First-principles data

Within PBEsol on HSE06 geometries, Sn on Si's site next to interstitial Si in diamond cubic Si (space group Fd-3m) (charge +1, spin 1/2, about Cs symmetry, nucleus: Sn with 5 Si at 2.52 to 2.68 Å, part of the defect, 2.68 Å from the atom with the most spin) (remark: this charge is never the stable one) is found to have a N↑ − N↓ in the atom's Voronoi cell of 0.015 electrons.
Within HSE06, a vacancy of C in 4H-SiC (space group P63mc) (4H polytype, charge +1, spin 1/2, on the quasi-cubic site of C, about Cs symmetry, nucleus: Si with 3 C at 1.86 to 1.91 Å, 3.04 Å from the atom with the most spin) is found to have a N↑ − N↓ in the atom's Voronoi cell of 0.132 electrons, an integrated s spin density inside the atomic PAW sphere of 0.011 electrons, an integrated p spin density inside the atomic PAW sphere of 0.036 electrons and an atomic d spin population ρ_d (PAW sphere) of 0.008 electrons.
Within PBEsol on HSE06 geometries, interstitial O next to interstitial O in monoclinic HfO2 (space group P21/c) (charge -1, spin 1/2, about C1 symmetry, nucleus: Hf with 8 O at 2.05 to 2.33 Å, 2.16 Å from the atom with the most spin) (remark: this charge is never the stable one) is found to have a N↑ − N↓ in the atom's Voronoi cell of -0.009 electrons.